Calculated properties

freestanding (111)-oriented Hf0.5Zr0.5O2 thin film 4 cation layers thick, cut from the ferroelectric orthorhombic Pca2_1 phase, spontaneous polarization along c, Hf/Zr/Hf/Zr plane sequence, 4 H2O/45 Å² adsorbed on each face, 1 H⁺/45 Å² shifted from the + face to the − face | r2SCAN+rVV10 (remark: not checked against measurements) | surface stress component perpendicular to the 7.14 Å axis (positive in tension) 0.73 N/m